Computed values

HSE gives NpCo2Ge2 (neptunium cobalt germanide) (I4/mmm) a magnetic moment of 0.71 μB per atom.